Within PBE, wurtzite aluminum antimonide (at 0.5 GPa) is found to have an a of 4.373 angstrom, a length of lattice vector c of 7.199 angstrom, a mass per unit volume of 4.144 g/cm^3, an average nearest-neighbor distance of 2.682 angstrom and a minimum pair distance r$_{min}$ around Al sites of 2.682 angstrom. In experiments on AlSb (zincblende, F-43m) at ambient pressure, the density is 4.22 g/cm³.